{"compound": "(101) surface of α-cristobalite SiO₂ with a single-silanol density of 4.9 nm⁻²", "system": "C atom (in a molecule with no bond to the surface; bonded to 3 H and N; one of 4 alike) of intact adsorbed Mo(NtBu)2(NMe2)2, adsorbate coverage of 0.61 per nm²", "method": "r2SCAN ΔSCF on r2SCAN+rVV10 geometries", "remark": "not checked against measurements", "C 1s CLS vs. C bonded to 3 H and N in gaseous Mo(N-t-Bu)2(NMe2)2 [eV]": 0.48, "initial-state part of the C 1s shift (relative to C bonded to 3 H and N in gaseous Mo(NtBu)2(NMe2)2) [eV]": 1.06, "final-state (screening) part of the C 1s shift (relative to C bonded to 3 H and N in gaseous Mo(NtBu)2(NMe2)2) [eV]": -0.58}
{"compound": "polar orthorhombic (Pca21) ZrO2 with C on 3.12% of the anion sites and compensating vacancies on 3.12% of the O sites", "system": "stress-free, Zr32C2O60 cell, uniform polarization reversal with the polar and spacer layers swapping roles", "method": "r2SCAN+rVV10", "V‡ per cation site [Å3]": 34.24, "calculated energy gap (at the transition state) [eV]": 2.37}
{"compound": "α-aluminum(III) oxide", "system": "carbon substituting for aluminum paired with calcium substituting for aluminum, charge -3, spin 1/2, about C1 symmetry, nucleus: O with 4 Al at 1.85 to 1.99 Å, 2.39 Å from the atom with the most spin", "method": "r2SCAN on HSE06 geometries", "CQ(¹⁷O) [MHz]": 2.51, "atomic spin population (Voronoi partitioning) [electrons]": 0.032}
{"compound": "wurtzite-structure GaN with 33.3% of its cation sites occupied by Gd", "system": "(0001)-oriented film at +2% biaxial strain, single Ga₃₂Gd₁₆N₄₈ special quasirandom structure, lowest unconstrained polarization-switching path found for 48 formula units", "method": "r2SCAN+rVV10", "remark": "not checked against measurements", "transition-state energy for polarization switching, relative to the initial polar state [meV per formula unit]": 49.7}
{"compound": "cubic gallium monoarsenide", "system": "selenium substituting for arsenic paired with a vacancy on the arsenic sublattice, N↑ − N↓ equivalent to 1 μB at q = +1 and 0 μB at q = 0", "method": "DD-r2SCAN", "remark": "one charge is never the lowest (negative U); one vibration describes it poorly; from an extrapolated curve; such barriers missed their lab check, and real ones can be far lower", "classical hole capture barrier at charge 0 from the configuration coordinate diagram [eV]": 0.01, "ΔEb for h⁺ capture (Marcus), initial charge state 0 [eV]": 0.00}
{"compound": "S/Mo(110) at a coverage of 10.7 atoms/nm²", "system": "recoil ejection of S from the surface, 0.84 nm² slab at 0 K, outermost S launched along the outward normal, 3 bonds to substrate Mo", "method": "r2SCAN", "remark": "this method missed its lab check on differences between elements' cohesive energies", "unrelaxed removal energy of neutral S (all atoms fixed) [eV]": 5.22}
{"compound": "(110)-oriented ZnF₂ surface", "system": "top Zn atom (originally bonded to 5 F) carrying 1 CH3CN, lateral cell area of 1.65 nm²", "method": "r2SCAN+rVV10", "atoms-in-molecules (AIM) Bader charge of Zn [e]": 1.52, "Q_Bader(ligands, total) [e]": 0.10, "displacement of the Zn atom toward the vacuum [angstrom]": 0.17, "smallest bond length linking the zinc atom to the surface [angstrom]": 2.04, "number of unbroken bonds between the Zn atom and the surface": 5}
{"compound": "Ga at the (11-21)[1-100] symmetric tilt grain boundary in hcp Ru", "system": "one solute atom per 0.84 nm²", "method": "RPBE", "remark": "only its sign in r2SCAN was checked against measurements", "Rice-Wang strengthening energy per solute atom (positive = strengthening, negative = embrittling), solute in its most stable site on either fracture surface [eV]": -1.32}
{"compound": "reaction Ir(MeCp)(cod)* → Ir(MeCp)* + cod* on Ir(211) precovered with 1.1 (MeCp) per nm²", "system": "1.82 nm² cell, cod: 1,5-cyclooctadiene", "method": "RPBE//rev-vdW-DF2", "remark": "DFT didn't follow the whole path", "transition-state level on the energy profile, with the gas-phase reactant as zero [eV]": 0.93}
{"compound": "tetragonal (P42/nmc) ZrO2 with Al on 3.12% of the cation sites and V on 3.12% of the cation sites", "system": "stress-free, one quasi-random Zr30AlVO64 cell", "method": "PBEsol", "remark": "the same calculation in r2SCAN+rVV10 missed its lab check", "mean static relative permittivity at constant strain": 47.7, "lowest principal static dielectric constant at constant strain": 21.5, "intermediate principal component of the static permittivity tensor (clamped)": 58.8, "highest principal component of the static clamped-strain permittivity": 62.8}
{"compound": "ZnO(101̄0) (wurtzite, clean surface)", "system": "N atom (in C6H18N3Zr; bonded to 2 C and Zr) of the adsorbed product of the step Zr(NMe2)4 → Zr(NMe2)3* + NMe2*, adsorbate coverage of 0.75 per nm²", "method": "r2SCAN ΔSCF on r2SCAN+rVV10 geometries", "remark": "its lab check passed, but had no case like this; the product may have lower forms", "N 1s core ionization energy (relative to the vacuum level of the surface with no adsorbate, calibrated using one experimental peak) [eV]": 403.22}
{"compound": "fluorine-terminated rutile SnO₂(110) at 9.3 F nm⁻²", "system": "reaction Sn* + CO(g) → Sn(CO)* at a top Sn atom (originally bonded to 5 O and 1 F), lateral cell area of 1.29 nm²", "method": "ωB97M-V//r2SCAN+rVV10", "remark": "not checked against measurements; a state may be metastable; sensitive to the slab's thickness", "reaction energy of ligand uptake [eV]": 1.34}
{"compound": "initially bare Si(100), with buckled dimers (p(2×2)), after adding 10.2 Cl per nm²", "system": "one impact of a neutral 25 eV Kr atom, incident along the normal, on a line that passes 1.55 Å from Cl 0.7 Å below the top and 1.81 Å from Cl 1.9 Å below the top, slab at 0 K, depths below the host's highest atom, negative above it", "method": "r2SCAN molecular dynamics", "remark": "one trajectory, not a mean", "distance from the projectile to the nearest atom at 47.2 fs [angstrom]": 2.34, "distance from the projectile to the nearest atom at 58.9 fs [angstrom]": 2.15, "distance from the projectile to the nearest atom at 126.6 fs [angstrom]": 2.56, "distance from the projectile to the nearest atom at 258.6 fs [angstrom]": 2.70, "distance from the projectile to the nearest atom at 393.6 fs [angstrom]": 3.18, "distance from the projectile to the nearest atom at 516.6 fs [angstrom]": 4.02}
{"compound": "antipolar Pbca-ZrO₂ with 6.25% of the host cations replaced by strontium and 3.12% of the oxygen sites left vacant to compensate", "system": "coherent with the (001) plane of the polar phase at -2% biaxial strain, in its own most stable orientation, one SQS supercell (Zr₃₀Sr₂O₆₂)", "method": "HSE06 on r2SCAN+rVV10 geometries", "remark": "not checked against measurements", "calculated energy gap (counting any defect levels) [eV]": 5.34}
{"compound": "cubic yttrium sesquioxide", "space_group": "No. 206", "system": "chlorine substituting for oxygen, N↑ − N↓ equivalent to 1 μB at q = 0 and 2 μB at q = -1", "method": "r2SCAN", "remark": "this method missed its lab check", "trap level Et − Ev (0/−) [eV]": 4.37, "trap depth Ec − Et (0/−) [eV]": 0.30}
{"compound": "wurtzite aluminium nitride", "space_group": "No. 186", "system": "silver substituting for aluminum, charge +1, spin 3/2, about C3v symmetry, nucleus: Al with 4 N at 1.87 to 1.90 Å, 3.13 Å from the atom with the most spin, mean of 3 alike", "method": "PBEsol on HSE06 geometries", "remark": "the isotropic part lacks core polarization", "isotropic hyperfine parameter a for ²⁷Al [MHz]": -3.35, "²⁷Al dipolar hyperfine coupling b (A∥ = a_iso + 2b) [MHz]": 0.50}
{"compound": "pyridine adsorbed on GaN(0001), with three Cl for every four top Ga atoms", "system": "molecular adsorption, coverage 0.95 nm⁻²", "method": "rev-vdW-DF2//r2SCAN+rVV10", "remark": "not checked against measurements; the slab has an unscreened polarization field", "adsorption energy (negative if bound) [eV]": -0.35}
{"compound": "rutile titanium(IV) oxide", "system": "fluorine substituting for oxygen paired with magnesium substituting for titanium, charge 0, spin 1/2, about C1 symmetry, nucleus: O with 3 Ti at 1.93 to 2.00 Å, 2.71 Å from the atom with the most spin, mean of 2 alike", "method": "HSE06", "remark": "this charge is never the stable one", "Np↑ − Np↓ in the atom's PAW sphere [electrons]": 0.018}
{"compound": "BAs (space group F-43m) doped with Si to 1.1×10²¹ cm⁻³ (3.12% substitution of B)", "system": "non-SOC calculation, ordered array of neutral impurities, host at its undoped r2SCAN lattice constants", "method": "HSE06 on r2SCAN geometries", "remark": "not checked against measurements", "doped-to-undoped band velocity ratio at the Fermi surface, corrected for supercell band folding": 0.99, "unfolded spectral weight at the Fermi wave vector kF [%]": 94, "relative Si weight in the band's Fermi-surface states [%]": 5.1, "pre-doping band weight on the replaced atom at EF [%]": 1.4}
{"compound": "BBr(CH₂CH₃)₂···Zn(C₂H₅)Br product complex formed by gas-phase ligand exchange between BBr₂CH₂CH₃ and Zn(C₂H₅)₂", "system": "singlet state", "method": "ωB97X-D3(BJ)", "r(Zn–Br) for the bond made in the reaction [angstrom]": 2.43, "Zn-Br Mayer bond order (bond formed by the reaction)": 0.64}
{"compound": "Cu", "space_group": "Fm-3m", "system": "cleavage through a sheet of Mn on Cu sites in the (100) plane, 3.92 Mn per nm² or 1 per 4 primitive cells of the plane, neutral cell, cut between atomic planes 1.79 Å apart", "method": "r2SCAN+rVV10 on r2SCAN geometries", "remark": "not checked against measurements", "W_sep(with Mn) − W_sep(pure) per Mn atom for rigid cleavage [eV]": -0.06, "rigid-block cohesive strength estimated at the separation of maximum traction in r2SCAN [GPa]": 24.7, "estimated change in peak cohesive stress (σ_max − σ_max,pure)/σ_max,pure at the r2SCAN peak-traction opening [%]": -2.4}
{"compound": "Ru-Al compound Ru₂Al₃", "space_group": "No. 139", "system": "germanium substituting for ruthenium", "method": "optB86b-vdW on r2SCAN geometries", "remark": "not checked against measurements", "solution energy of Ge relative to bulk Ge and bulk Ru [eV]": 2.24}
{"compound": "In-Zn-O in the amorphous phase (In:Zn at. ratio 1:2)", "system": "Zn atom (with a share of the trapped electrons; neighbours O at 1.87, 1.89 and 1.89 Å; nearest metal Zn at 2.91 Å; 2.4 Å from the defect) at an O vacancy (charge 0; the missing O was bonded to 2 In and 2 Zn; nearest metals In at 1.5 Å, Zn at 1.9 Å, Zn at 2.4 Å, In at 2.5 Å and Zn at 2.9 Å)", "method": "r2SCAN", "remark": "a learned potential made the glass; includes a lasting rearrangement of the glass", "increase in s-electron count within the atomic sphere relative to the same atom without the defect": 0.06}
{"compound": "an adatom of Ni on the S face on free-standing monolayer MoSSe (Janus 2H)", "method": "r2SCAN+rVV10", "thermodynamically stable charge state with the Fermi level at mid-gap [e]": 0.00}